Simulation summary

Q: What does r²SCAN give for an O atom (bonded to 3 In; 2.69 Å from the defect) at an O vacancy holding one H (charge -1; as H on metal; the missing O was bonded to 1 In, 1 Ga and 2 Zn; nearest metals Zn at 1.6 Å, Ga at 1.7 Å, Zn at 2.0 Å, In at 2.6 Å and Zn at 3.2 Å) in amorphous In-Ga-Zn oxide (In:Ga:Zn = 4:2:3) (remark: not checked against measurements; a learned potential made the glass; it may ionize in a larger cell; metals trap two of the electrons, and in HSE06 such forms are almost never as stable as charge +1; without the cell's charged background, about 0.2 eV higher per unit of positive charge; with the core hole its sign may differ)?
A: The initial-state O 1s binding-energy shift (relative to its element's mean in the defect-free film) is 0.08 eV and the initial-state O 1s binding-energy shift (relative to the same atom without the defect) is -0.17 eV.

Task: estimate the DD-r2SCAN result for hydrogen at an interstitial site in c-boron nitride (net spin moment: 1 μB for charge 0, 0 μB for charge -1, metastable defect configuration for charge 0) (remark: such values missed their lab check).
Answer: relaxation energy (charge 0, from the geometry of charge -1) 1.94 eV, Huang Rhys factor (charge 0, from the geometry of charge -1) 17, effective phonon energy (charge 0, along the 0/-1 configuration coordinate) 109 meV, relaxation energy (charge -1, from the geometry of charge 0) 1.25 eV, Huang Rhys factor (charge -1, from the geometry of charge 0) 12 and effective phonon energy (charge -1, along the 0/-1 configuration coordinate) 103 meV

Q: What does PBE0-D3(BJ)//ωB97X-D3(BJ) give for the gas-phase dissociation MnCp(CO)2(NH3) → MnCp(CO)2 + NH3 (remark: not checked against measurements; the double hybrid and the other functionals disagree; a ground state's spin is unsure)?
A: The bond dissociation energy at 0 K is 0.92 eV.

Task: estimate the PBE0-D3(BJ)//ωB97X-D3(BJ) result for the gas-phase ion-pair formation e⁻ + BH(iPr)2 → B(iPr)2⁺ + H⁻ + e⁻ (remark: not checked against measurements).
Answer: thermochemical threshold energy at 0 K 9.36 eV

Q: What does r²SCAN give for an O atom (bonded to 1 In and 2 Ga; 3.05 Å from the defect) at interstitial H (charge -1; as a hydroxyl; nearest metals Ga at 2.5 Å, In at 2.7 Å, In at 2.8 Å, In at 3.0 Å and In at 3.1 Å) in amorphous In-Ga oxide (In:Ga = 2:1) (remark: not checked against measurements; a learned potential made the glass; it may ionize in a larger cell; metals trap two of the electrons, and in HSE06 such forms are almost never as stable as charge +1; includes a lasting rearrangement of the glass; without the cell's charged background, about 0.2 eV higher per unit of positive charge; with the core hole its sign may differ)?
A: The initial-state O 1s binding-energy shift (relative to its element's mean in the defect-free film) is -0.15 eV and the initial-state O 1s binding-energy shift (relative to the same atom without the defect) is -0.41 eV.

Task: estimate the r²SCAN result for tellurium incorporated on the oxygen sublattice in alpha-alumina (total spin moment of 1 μB in the -1 charge state and 0 μB in the -2 charge state) (remark: one charge is never the lowest (negative U); from an extrapolated curve; such values missed their lab check).
Answer: relaxation energy (charge -2, from the geometry of charge -1) 1.42 eV and Huang Rhys factor (charge -2, from the geometry of charge -1) 20

Task: estimate the r2SCAN ΔSCF on r2SCAN+rVV10 geometries result for a surface F atom (bonded to Hf, and to Hf of the adsorbate; 1.9 Å below the adsorbate-free surface's top heavy atom) beside intact adsorbed HfCp(NMe2)3 on F-terminated amorphous HfO$_2$ (6.7 F nm⁻²) (surface coverage 0.84 nm⁻²) (remark: its lab check passed, but had no case like this; one small patch, and a learned potential made the glass; the surface is metastable, as it has a lower form).
Answer: core-level F 1s binding energy (from the vacuum level of the adsorbate-free surface, calibrated to one measured line) 691.34 eV

Task: estimate the HSE result for silver incorporated on the hafnium sublattice in HZO (No. 7) (polar orthorhombic phase, Hf and Zr in alternate (001) planes, charge 0, spin 1/2, about C1 symmetry, nucleus: Zr with 7 O at 2.02 to 2.27 Å, 2.1 Å from the atom with the most spin) (remark: hardly checked against measurements for such a metal; the isotropic part is numerically unsure by about 3 MHz; the isotropic part lacks core polarization).
Answer: isotropic ⁹¹Zr hyperfine coupling a 13.3 MHz

Task: estimate the r2SCAN-D4/SMD//B3LYP-D4 result for the neutral hydrolysis of the B–O bond of the borosilicate glass model cluster B(OH)$_2$–OSi(OH)$_3$ in water (model with 4 extra explicit waters, reacting associatively in pure water) (remark: this method missed its lab check).
Answer: Gibbs energy barrier at 25 °C (largest rise from the reactants or any minimum reached first) 41.7 kJ/mol and log10 of the Eyring rate per bond in s⁻¹ (25 °C, in pure water) 5.5

Task: estimate the HSE06-D3(BJ)//r2SCAN+rVV10 result for the reaction O-H* + Sn(iPr)(NMe2)3 → O-Sn(iPr)(NMe2)2* + HNMe2 (first ligand exchange) on amorphous InGaZnO$_4$ surface with 6.9 OH groups per square nanometer (1.16 nm² surface cell) (remark: one patch of a glass that a learned potential made).
Answer: lowest unoccupied level of the slab (after the step, with any gaseous product gone, relative to vacuum) -2.82 eV

Q: What does LAK ΔSCF on r2SCAN geometries give for a Zn atom (neighbours O at 1.96, 2.03 and 2.03 Å; H at 1.68 Å; nearest metal Zn at 2.87 Å; 1.68 Å from the defect) at two interstitial H from a split H2 (charge 0; as one H on metal and a hydroxyl; the metals nearest to either H are Zn at 1.7 Å, Zn at 1.8 Å, In at 2.7 Å, Zn at 2.7 Å and Zn at 2.7 Å) in amorphous In-Ga-Zn oxide (In:Ga:Zn = 5:1:6) (remark: not checked against measurements; a learned potential made the glass)?
A: The core-level Zn 2p binding-energy shift (relative to its element's mean in the defect-free film) is 0.22 eV.

Task: estimate the binary-encounter-Bethe (BEB) theory on G0W0 levels//ωB97X-D3(BJ) result for gaseous Sn(NCO)4 (name: tetrakis(isocyanato)tin) (remark: not checked against measurements).
Answer: total electron-impact ionization cross section at 12 eV 0.0220 Å², total electron-impact ionization cross section at 15 eV 1.37 Å², total electron-impact ionization cross section at 20 eV 4.77 Å², total electron-impact ionization cross section at 30 eV 11.2 Å², total electron-impact ionization cross section at 50 eV 17.7 Å² and total electron-impact ionization cross section at 70 eV 19.8 Å²

Q: What does GGA-PBEsol give for Co$_{35}$Ti$_{65}$ in the amorphous state (melt-quenched, collinear ferromagnetic initialisation) (remark: a learned potential made the glass)?
A: The rough share of the projected density of states at the Fermi level (on Co) is 32 % and the rough share of the projected density of states at the Fermi level (on Ti) is 68 %.

Q: What does RPBE on r2SCAN geometries give for Zr substituted at the Ta position in non-crystalline Ru$_{37}$Ta$_{37}$N$_{26}$ (sample mean, one value per site) (remark: not checked against measurements; a learned potential made the glass; only 2 sites gave a value; sites were chosen for an easy hop of the host's atom)?
A: The binding energy to a neighbouring Ta vacancy (positive if they attract) is -0.11 eV, the barrier to hop into a neighbouring Ta vacancy is 1.03 eV and the activation energy of the vacancy hop relative to Ta's own (barrier difference less binding) is -0.36 eV.

Q: What does PBE0-D3(BJ)/SMD//B3LYP-D4 with 12 explicit outer waters give for the aqueous half-reaction [AsO$_3$(C$_6$H$_5$O$_2$)]²⁻ + 2 H⁺ + 2 e⁻ → [AsO(C$_6$H$_4$O$_2$)(OH)]²⁻ + H$_2$O (ligand, in any protonation state: catecholate) (remark: the method's mean absolute error on like measurements is 0.19 V)?
A: The standard reduction potential vs SHE is 0.36 V.

Task: estimate the DD-r2SCAN result for selenium incorporated on the oxygen sublattice in m-zirconia (on O bonded to 4 Zr at 2.21 Å on average, magnetization 0 μB per cell at charge +4 and 1 μB per cell at charge +3, not the lowest-energy form at charge +3) (remark: it has rearranged away from the named sites; one charge is never the lowest (negative U); the host also self-traps holes; such barriers missed their lab check, and real ones can be far lower).
Answer: classical capture barrier from the configuration-coordinate curves (hole capture at charge +3) 0.13 eV and Marcus capture barrier (hole capture at charge +3) 0.13 eV

Q: What does binary-encounter-Bethe (BEB) theory on G0W0 levels//ωB97X-D3(BJ) give for gaseous ScF3 (name: scandium trifluoride) (remark: not checked against measurements)?
A: The peak total electron-impact ionization cross section is 6.89 Å² and the electron energy at the peak of the ionization cross section is 112 eV.

Q: What does HISS give for interstitial O near the interface of Al2SiO5 on GaN(0001) (4.6 Å into the amorphous Al2SiO5 from interface 2, the N face, (000-1), of GaN against Al2SiO5, bonded to 2 Al + 1 O at charge 0, bonded to 2 Al at charge -2) (remark: one site in one model; includes a wider rearrangement of the stack; the defect moves or rebonds away from this site; its depth differs with its charge; the same calculation in HSE06 missed its lab check)?
A: The effective correlation energy U (charge -1) is -0.53 eV.

Task: estimate the DD-PBE0 on HSE06 geometries result for the cadmium-magnesium pair (Cd$_{\mathrm{Ga}}$–Mg$_{\mathrm{Ga}}$) in wurtzite gallium nitride (No. 186) (charge 0, spin 1, about Cs symmetry, nucleus: Ga with 4 N at 1.93 to 1.96 Å, 5.2 Å from the atom with the most spin).
Answer: quadrupole coupling eQVzz/h of ⁶⁹Ga 9.52 MHz and net spin on the atom (in its Voronoi cell) -0.003 electrons

Q: What does PBEsol ΔSCF on r2SCAN+rVV10 geometries give for a surface Pd atom (bonded to 9 Pd, and to C and Mo of the adsorbate; 0.1 Å above the adsorbate-free surface's top heavy atom) beside intact adsorbed Mo(CO)6 on clean Pd(111) (surface coverage 0.95 nm⁻²) (remark: its lab check passed, but had no case like this; at best metastable, as a reacted form is lower)?
A: The core-level Pd 3d5/2 binding energy (from the Fermi level, calibrated to one measured line) is 335.68 eV and the core-level Pd 3d5/2 binding-energy shift (relative to the substrate's own line) is 0.60 eV.

Task: estimate the harmonic transition-state theory on RPBE//rev-vdW-DF2 result for the reaction O3* → O2* + O* on Ir(111) precovered with 1.9 acac per nm² (1.61 nm² cell, acac: acetylacetonate) (remark: an adsorbed state may be short-lived; it may split as it lands; no saddle was found on the path).
Answer: log10 of the forward rate constant in s⁻¹ (200 °C) 13.0, log10 of the forward rate constant in s⁻¹ (300 °C) 13.0 and log10 of the forward rate constant in s⁻¹ (400 °C) 13.1

Q: What does r2SCAN on HSE06 geometries give for the fluorine-titanium pair (F$_{\mathrm{O}}$–Ti$_{\mathrm{Ga}}$) in beta-gallium oxide (charge +1, spin 1/2, on the O site with 3 Ga at a mean 1.91 Å and the Ga site with 6 O at a mean 2.00 Å, about C1 symmetry, nucleus: Ga with 4 O at 1.82 to 1.87 Å, 3.39 Å from the atom with the most spin) (remark: the isotropic part lacks core polarization; in a test radical the isotropic part was over 25% off the all-electron value)?
A: The isotropic ⁶⁹Ga hyperfine coupling a is 26.9 MHz and the axial ⁶⁹Ga hyperfine coupling b (A∥ = a + 2b) is 0.90 MHz.

Q: What does RPBE//rev-vdW-DF2 give for the reaction tmeda* → CH3N(CH2)CH2CH2N(CH3)CH3* + H* on Al-terminated NiAl(100) (tmeda: tetramethylethylenediamine) (remark: not checked against measurements)?
A: The reaction energy (each species adsorbed separately) is -0.55 eV.

Task: estimate the r2SCAN+rVV10 + SOC result for S adatom defect on a suspended 1T-PtSe$_2$ monolayer (remark: such values missed their lab check).
Answer: transition level above valence band (0/-1) 1.99 eV, transition level below conduction band (0/-1) -0.59 eV and transition level relative to the vacuum level (0/-1) -3.76 eV

Q: What does r²SCAN give for an O atom (bonded to 1 In, 1 Ga and 2 Zn; 3.01 Å from the defect) at interstitial H (charge -1; as a hydroxyl; nearest metals Zn at 2.4 Å, Zn at 2.5 Å, In at 2.7 Å, In at 3.0 Å and Zn at 3.1 Å) in amorphous InGaZnO_x (In/Ga/Zn molar ratio 5/1/3) (remark: such values missed their lab check; a learned potential made the glass; it may ionize in a larger cell; metals trap two of the electrons, and in HSE06 such forms are almost never as stable as charge +1)?
A: The quadrupole coupling C_Q of ¹⁷O is 3.04 MHz and the field-gradient asymmetry η is 0.27.

Q: What does ωB97M-V//ωB97X-D3(BJ) give for the gas-phase formation of W(NH$_2$)$_4$F$_2$ and HF from W(NH$_2$)$_3$F$_3$ and NH$_3$ by protonolysis (remark: this method missed its lab check on transition metals' reaction enthalpies)?
A: The reaction enthalpy at 298 K is 84.6 kJ/mol, the Gibbs energy of reaction at 100 °C and 1 bar is 85.8 kJ/mol, the Gibbs energy of reaction at 200 °C and 1 bar is 86.1 kJ/mol, the Gibbs energy of reaction at 300 °C and 1 bar is 86.1 kJ/mol and the Gibbs energy of reaction at 400 °C and 1 bar is 86.0 kJ/mol.

Task: estimate the LAK on r2SCAN geometries result for crystalline AlP (F-43m) containing 6.25 Mg_Al impurities per hundred Al sites (1.5×10²¹ cm⁻³) (periodic neutral impurities, r2SCAN lattice of the undoped host, spin-orbit coupling neglected) (remark: not checked against measurements).
Answer: dopant scattering potential for holes (rms matrix element times cell volume, between states 0.81 Å⁻¹ apart and 0.16 eV from the band edge) 72 eV Å³

Q: What does RPBE on rescaled rev-vdW-DF2 geometries give for As-doped Ru(10-11) (one substitutional dopant, site 2.3 Å below the surface) (remark: the same calculation in rev-vdW-DF2 missed its lab check on pure metals)?
A: The substitution energy (As taken from gaseous AsH3 minus 3/2 H2, Ru returned to solid Ru) is 0.67 eV and the segregation energy (from the like site 4.4 Å deep, negative if this site is favored) is 0.24 eV.

Q: What does HSE06 + one-dimensional multiphonon theory give for sodium incorporated on the aluminum sublattice in wurtzite aluminum nitride (No. 186) (total spin moment of 3 μB in the +1 charge state and 2 μB in the 0 charge state) (remark: the spin is unsure; depends on where the coupling is taken; such values missed their lab check badly, and real capture can be far faster)?
A: The direct multiphonon capture cross-section at 300 K (hole capture at charge 0) is 1.1e-15 cm², the direct multiphonon capture cross-section at 150 K (hole capture at charge 0) is 1.4e-15 cm², the direct multiphonon capture cross-section at 450 K (hole capture at charge 0) is 1e-15 cm², the direct multiphonon capture coefficient at 300 K (hole capture at charge 0) is 1e-08 cm³/s and the activation energy of the capture cross-section near 300 K (hole capture at charge 0) is -0.01 eV.

Q: What does optB86b-vdW on r2SCAN geometries give for vacancy-mediated palladium diffusion in iridium monosilicide (No. 62) (Si sublattice, paired with V_Si, lattice parameters b < a < c) (remark: not checked against measurements; an upper bound; activation energies built on it missed their lab check)?
A: The migration barrier (along [010]) is 0.77 eV, the upper bound on the migration barrier (in all three dimensions) is 1.82 eV and the top of the highest hop in which the guest moves (above the lowest guest-vacancy pair) is 0.16 eV.

Q: What does r2SCAN ΔSCF on r2SCAN+rVV10 geometries give for a surface W atom (bonded to 10 W, and to Ga of the adsorbate; level with the adsorbate-free surface's top heavy atom) beside intact adsorbed GaMe3 on clean W(110) (surface coverage 0.88 nm⁻²) (remark: its lab check passed, but had no case like this; at best metastable, as a reacted form is lower)?
A: The core-level W 4f7/2 binding energy (from the Fermi level, calibrated to one measured line) is 31.09 eV, the core-level W 4f7/2 binding-energy shift (relative to the substrate's own line) is -0.31 eV, the initial-state part of the W 4f7/2 shift (relative to the substrate's own line) is -0.17 eV and the final-state (screening) part of the W 4f7/2 shift (relative to the substrate's own line) is -0.14 eV.

Q: What does r²SCAN give for polar orthorhombic (Pca21) Hf0.5Zr0.5O2 with Ga on 12.5% of the cation sites and compensating vacancies on 3.12% of the O sites ((001) film at -2% biaxial strain, one quasi-random Hf14Zr14Ga4O62 cell, uniform polarization reversal with oxygen crossing the cation planes, through Pbcm) (remark: not checked against measurements; includes an atom's hop to another site)?
A: The switching barrier is 126.5 meV per formula unit, the energy of the reversed state relative to the start, with the dopants left in place is 17.8 meV per formula unit and the spontaneous polarization (half the charge switched along c) is 75.8 μC/cm².